Simulation summary

| Compound | Case | Theory | Remark | Result |
|---|---|---|---|---|
| reaction Al(dmap)I2* → Al(dmap)I* + I* on Al/Cu-terminated η2-CuAl(001) (axes b < c < a) | dmap: 1-dimethylamino-2-propoxide | harmonic transition-state theory on RPBE//rev-vdW-DF2 | - | log10(k_f/s⁻¹) at 200 °C 9.0; log10(k_f/s⁻¹) at 300 °C 9.6; log10(k_f/s⁻¹) at 400 °C 10.1; log10 of the site-normalized backward rate constant in s⁻¹ at unit coverages, 300 °C 5.7; base-10 logarithm of the reactive sticking coefficient at 300 °C -3.7 |
| the reaction CCCHCHO* → CCCHCO* + H* on Ir(100) | - | harmonic transition-state theory on r2SCAN+rVV10//rev-vdW-DF2 | the same calculation in rev-vdW-DF2 missed its lab check on barriers | log10(k_f/s⁻¹) at 200 °C 7.8; log10(k_f/s⁻¹) at 300 °C 8.9; log10(k_f/s⁻¹) at 400 °C 9.6; log10 of the site-normalized backward rate constant in s⁻¹ at unit coverages, 300 °C 4.4 |
| SiBr3Cl* dissociation to SiBr2Cl* + Br* over the hexagonal MoSi2(10-11) surface with Si termination | - | harmonic transition-state theory on RPBE//rev-vdW-DF2 | the surface itself rearranges; the reactant is unbound in this method, so this means little | log10(k_f/s⁻¹) at 200 °C 3.4; log10(k_f/s⁻¹) at 300 °C 5.1; log10(k_f/s⁻¹) at 400 °C 6.2 |
| the reaction Mo(NH2)Cp2* → Mo(NH2)(Cp)* + (Cp)* on Mo/N-terminated β-Mo2N(001) | - | harmonic transition-state theory on optB88-vdW//rev-vdW-DF2 | the same calculation in rev-vdW-DF2 missed its lab check on barriers; an adsorbate's ring lies on the surface, and has nearly left its metal | log10(k_f/s⁻¹) at 200 °C 5.7; log10(k_f/s⁻¹) at 300 °C 6.9; log10(k_f/s⁻¹) at 400 °C 7.8 |